DFT results

tetradymite-type Sb2SeTe2 in R-3m, no. 166, substitutional iron on the antimony site (FeSb), 1/14 substitution / r2SCAN+rVV10 / total spin moment per cell: 5 Bohr magnetons / maximum atom-resolved spin moment: 3.696 Bohr magnetons
monoclinic MgCd2Zn3O6 in Pm, no. 6, substitutional copper on the cadmium site (CuCd) (site 1 of 2), 1/4 substitution / PBEsol / total spin moment per cell: 1.031 Bohr magnetons / maximum atom-resolved spin moment: 0.570 Bohr magnetons
rutile SnO2 in P42/mnm, no. 136, substitutional iridium on the tin site (IrSn), 1/8 substitution / PBEsol / total spin moment per cell: 1.031 Bohr magnetons / maximum atom-resolved spin moment: 0.523 Bohr magnetons
rocksalt CaO, substitutional bromine on the oxygen site (BrO), 1/16 substitution / HSE06 (remark: doubtful) / total spin moment per cell: 0.000 Bohr magnetons / maximum atom-resolved spin moment: 0.000 Bohr magnetons
monoclinic SrPb2O2Cl2 in C2/m, no. 12, neutral strontium vacancy (VSr), 28-site supercell / r2SCAN+rVV10 / total spin moment per cell: 2 Bohr magnetons / maximum atom-resolved spin moment: 0.274 Bohr magnetons
tetragonal MnFe4PdNi4 in P4mm, no. 99, substitutional platinum on the iron site (PtFe) (site 2 of 4), 25% Pt-doped / PBEsol (remark: doubtful) / total spin moment per cell: 14.47 Bohr magnetons
tavorite-type LiFeSO4F, neutral iron vacancy (VFe) (site 1 of 2), 32-site supercell / r2SCAN+rVV10 (remark: doubtful: the moment doesn't fit the electron count, so bands are partly filled on this k-mesh) / total spin moment per cell: 5.059 Bohr magnetons / maximum atom-resolved spin moment: 3.909 Bohr magnetons
tungstenite (WS2) in P63/mmc, no. 194, substitutional gold on the tungsten site (AuW), 1/8 substitution / r2SCAN+D3(BJ) (remark: doubtful) / total spin moment per cell: 1.001 Bohr magnetons